Simulation summary

CO at the mono-H-terminated Ge(110) surface, one H per topmost Ge, coverage 0.74 per nm², intact by rev-vdW-DF2//r2SCAN+rVV10 (remark: not checked against measurements) → energy of adsorption, negative when adsorption is favorable -0.09 eV
first transition state in the aqueous oxidation of the Si-Sb bond of SiF3-SbH2 (a cluster model of antimony-doped silicon) by H2O2, 3 further explicit waters, etchant at 1 mol/L, multistep oxidation; at this point: Si-O forms and H transfer by ωB97M-V/SMD//B3LYP-D4 → Wiberg bond order between the central Si and the leaving Sb 0.93, charge of the central Si in Knizia's intrinsic atomic orbital scheme 1.61 e, IAO atomic charge on the departing Sb atom 0.15 e, Wiberg index of the developing Si···O bond 0.41